| Compound | Symmetry | Theory | Result |
|---|---|---|---|
| MgGaPO | Pca21 | r2SCAN | electron effective mass m* 0.29 mₑ |
| SrCu | Cmcm | BEEF-vdW | calculated energy band gap 0.0 eV |